Calculated properties

Crystal  Symmetry  System  Theory  Remark  Result
the reaction cyclo[CH(SiH3)CHCHCHCH]* → cyclo[CH(SiH2)CHCHCHCH]* + H* on Ni/Si-terminated NiSi(010) (axes b < a < c)  -  -  harmonic transition-state theory on optB88-vdW//rev-vdW-DF2  the same calculation in rev-vdW-DF2 missed its lab check on barriers  log10(kf/s⁻¹) at 200 °C 12.5; log10(kf/s⁻¹) at 300 °C 12.6; log10(kf/s⁻¹) at 400 °C 12.7; 300 °C reverse rate constant per site at unit coverages, log10(k/s⁻¹) 8.5; log10 of the reaction probability per gas-surface collision at 300 °C 0.0
monoclinic hafnium dioxide  P2₁/c  Ca-S pair (Ca_Hf–S_O), charge +4, at a 3-fold site of O, C1 symmetry  RPBE at r2SCAN's lattice  the structure may be metastable in r2SCAN  mean separation of the defect's sulfur atom from 3 neighbouring oxygen atoms 1.592 angstrom
NbCl₅ on H-terminated Si(111), all top-layer Si dangling bonds capped by H  -  coverage 0.87 per nm², intact  rev-vdW-DF2//r2SCAN+rVV10  not checked against measurements  adsorbate binding energy Eb (more negative = stronger binding) -0.40 eV
a-In-Zn-O (cation ratio In:Zn = 2:1)  -  O atom (neighbours Zn at 2.05 Å (which has 4 O), In at 2.06 Å (4 O), In at 2.16 Å (6 O), In at 2.24 Å (5 O)), defect-free, quenched sample 1, 1 eV broadening, energy scale calibrated to ZnO's measured peak  r2SCAN with a full core hole  not checked against measurements; a learned potential made the glass  σ_peak (O K-edge absorption, 1st of 3 peaks) 0.73 Mb; O K-edge XANES peak height (absolute cross section, 2nd of 3 peaks) 0.88 Mb; peak absorption cross section σ_peak at the oxygen K edge (3rd peak out of 3) 0.89 Mb
O diffusion toward the bulk at the Pt(111) surface  -  the most weakly bound atom of an adsorbed layer of 10.6 O atoms/nm² (5 per cell), with the others left on the surface, from its most stable site up to 2.15 Å deep to that 2.15 to 4.3 Å deep  r2SCAN+rVV10 on rescaled rev-vdW-DF2 geometries  not checked against measurements; the layer reconstructs the surface, and other reconstructions may be lower; the saddle leads to a state with a displaced host atom  overall activation energy (no ZPE) 1.00 eV
amorphous Ga-Zn oxide (Ga:Zn = 2:1)  -  O atom (bonded to 2 Ga and 1 Zn at 1.84 to 2.04 Å), defect-free, quenched sample 5  r2SCAN with semicore states  such values missed their lab check; a learned potential made the glass  ¹⁷O NMR quadrupolar coupling parameter C_Q 4.93 MHz
As_Ga near the Al₂O₃/As-terminated GaAs(001) interface  -  2.5 Å into the GaAs from interface 2, the lower As-terminated (001) face of GaAs against Al2O3, at a site bonded to 4 As  HSE06  one site in one model; a metastable level; this method missed its lab check  optical (vertical) defect level for charge +2 → +1, referenced to the valence band edge of GaAs 0.43 eV; reorganization energy in the final charge state, q = +2 → +1 0.31 eV; optical (vertical) defect level for charge +1 → +2, referenced to the valence band edge of GaAs -0.16 eV; reorganization energy in the final charge state, q = +1 → +2 0.28 eV; configuration-coordinate difference ΔQ between the +2 and +1 charge states 4.3 amu^½ Å
TaB₂ (tantalum diboride)  P6/mmm  Y diffusing by the vacancy mechanism, on Ta's site, paired with a vacancy of Ta  optB86b-vdW on r2SCAN geometries  the same calculation in r2SCAN missed its lab check  extrinsic diffusion activation energy (fixed vacancy concentration) 6.16 eV
polar orthorhombic (Pca21) ZrO2 with uncompensated vacancies on 1.56% of the O sites  -  (001) film at +2% biaxial strain, Zr32O63 cell, uniform polarization reversal through the tetragonal structure  r²SCAN  not checked against measurements  energy of the switched state relative to the initial state, with the dopant sites unchanged 0.0 meV per formula unit; Psp (half the switching charge along c) 43.8 μC/cm²
TiC  Fm-3m  interstitial P, most stable site, P takes a site of C and pushes that atom out, P next to 1 C and 6 Ti, host C displaced off the lattice sites, P taken from PH3 with release of H2  RPBE on rescaled r2SCAN geometries  not checked against measurements; the lowest interstitial has a host atom off its site, which may take a high barrier to reach; in the undisturbed crystal it would dissolve less, bind to vacancies more strongly and perhaps move faster  energy of solution ΔE_sol (ZPE not included) 4.01 eV; E_sol incl. r2SCAN ZPE 3.86 eV
amorphous Hf2Si2O5N2  -  reaction Hf-N + HCl → Hf-Cl + H-N of one molecule with one Hf-N bond, at one 2.55 Å bond picked as typical, with the attacked Hf bonded to 3 N and 3 O, and the leaving N to 2 Si and 2 Hf at angles of 94°, 97° and 132° to the bond  r2SCAN on r2SCAN+rVV10 geometries  the same calculation in r2SCAN+rVV10 missed its lab check on reaction energies; a learned potential made the glass; other bonds change too; the search is unsure in glasses with a metal; the molecule falls apart with no barrier; the attacked bond doesn't fully break; includes a lasting rearrangement of the glass  ΔE_rxn (vs. free molecule + empty glass, negative = favourable) 0.28 eV
CaF2(111)  -  reaction Ca* + 2 F* + 2 SiI4(g) → Ca vacancy + CaI2(g) + 2 SiFI3(g) at a top Ca atom (originally bonded to 7 F), 1.52 nm² cell  HSE06-D3(BJ)//r2SCAN+rVV10  r2SCAN+rVV10 missed its lab check on which materials etch  overall reaction energy per removed atom 4.89 eV
GaSb (F-43m) with Cd on 1.56% of the Ga sites (2.7×10²⁰ cm⁻³)  -  periodic array of neutral dopants, at the undoped r2SCAN+rVV10 lattice  r²SCAN  not checked against measurements  (E_VBM − EF)_SOC − (E_VBM − EF)_noSOC for the rigid-band pristine host with the same number of holes 0.139 eV
Ru(C2H5)Cp(CO)2 adsorbed on Ru(10-15) precovered with 4.1 C2H5 per nm²  -  1.69 nm² cell  rev-vdW-DF2  this method missed its lab check on clean surfaces  adsorption energy ΔE_ads (exothermic negative) -2.02 eV
bare siloxane-terminated α-quartz SiO₂(0001)  -  reaction N2H4 → NHNH2* + H* (dissociative adsorption), 1.44 nm² cell  HSE06-D3(BJ)//r2SCAN+rVV10  one edge is a state of the slab's back; the saddle covers only part of the step; the saddle may be that of another motion  theoretical band gap of the thin slab at the transition state (surface states included) 4.88 eV
W-doped Σ7 (321)[1̄11] symmetric tilt grain boundary in fcc Rh  -  one solute atom per 0.81 nm²  RPBE  the same calculation in r2SCAN missed its lab check  energy change on moving the solute from a substitutional site in bulk Rh to the most stable segregation site -0.02 eV
Si dangling bond backed by two Si and one Ge near the SiO₂/Si₀.₇₅Ge₀.₂₅(110) interface, with the Si₀.₇₅Ge₀.₂₅ strained to Si  -  0.8 Å into the Si0.75Ge0.25 from interface 2, total charge +1, reaction: Si-H + H in a bond of the channel → bare Si + H2  HSE06 + transition-state theory with a kT/h prefactor  one path at one site in one model; an end point may not be fully relaxed; more than one step, with one saddle converged; the reactants have a lower arrangement; this method missed its lab check  lg(kf/s⁻¹), ZPE-corrected, at 125 °C 5.6; lg(kf/s⁻¹), ZPE-corrected, at 400 °C 8.8
La-doped antipolar orthorhombic Pbca ZrO₂ with 6.25% La on the cation sites and 1.56% charge-compensating O vacancies on the O sites  -  clamped to the polar phase's (111) plane at +2% biaxial strain, in its own lowest orientation, one quasi-random Zr30La2O63 cell  r2SCAN+rVV10  -  average AIM (Bader) charge of La 2.15 e; average AIM (Bader) charge of Zr 2.69 e; average AIM (Bader) charge of O -1.35 e
clean Al(111) single-crystal surface  -  ordered monolayer of the thiol C11H25NS (R-SH → RS* + ½ H2, R = 11-aminoundecyl), 4.84 molecules per nm², 1 per cell  rev-vdW-DF2  not checked against measurements; a thicker slab binds a little more weakly  energy of reaction per attached molecule starting from the unfunctionalised substrate and the gas (negative if downhill) -2.11 eV; ΔE_rxn per unit area (vs uncoated surface + gas, negative if exothermic) -10.2 eV/nm²
InAl3P4  P-43m  interstitial Ti, an ordered alloy  HSE06  a lower state may be missing; less sure for a partly filled d or f shell; a charge may not be stable; the host's gap may be too narrow; this method missed its lab check  ε(4+/3+) − Ev 0.04 eV; Ec − ε(4+/3+) 2.36 eV
MoSi₂ (moly disilicide)  I4/mmm  Clᵢ diffusion, on the way Cl takes a site of Si and pushes that atom out  RPBE on rescaled r2SCAN geometries  not checked against measurements  Em (3D diffusion, without ZPE) 1.57 eV; Em for 3D diffusion (incl. r2SCAN ZPE) 1.53 eV
hexagonal lanthanum(III) oxide  -  Ge-vacancy pair (Ge_La–V_O), charge -1, on the O site with 4 La at 2.37 to 2.45 Å, atom: O with 3 La at 2.29 to 2.33 Å, 3.3 Å from the defect  r2SCAN ΔSCF  such values missed their lab check  O 1s BE shift referenced to the same crystallographic site in the pristine host -0.58 eV; O 1s core-level binding energy shift relative to the average over O sites in the perfect crystal -0.45 eV; initial-state contribution to the O 1s core-level shift relative to the same site in the perfect crystal -0.47 eV; ΔEB(O 1s) due to final-state effects (vs. the same site in the pristine host) -0.11 eV
OH-terminated α-Al₂O₃(0001) with 15.3 bridging OH nm⁻²  -  gain peak (mostly the O-H stretch of weakly hydrogen-bonded OH bonded to two Al) in the infrared difference spectrum (after less before, reacting groups only, field normal to the surface, 20 cm-1 line width) of the step O-SiMe3* + Al2Me6 → O-Al2Me5* + SiMe4 (earlier: SiMe3(NMe2) binds at O-H and loses NMe2 as HNMe2), 1.4 nm² cell  r2SCAN+rVV10  such values missed their lab check in r2SCAN+rVV10; the product may have lower forms  vibrational frequency in the harmonic approximation 3786 cm⁻¹
gaseous Sn(dmae)2  -  name: bis(2-dimethylaminoethoxo)tin  ωB97M-V without VV10//ωB97X-D3(BJ)  not checked against measurements  isotropic static electronic polarizability 24.8 Å³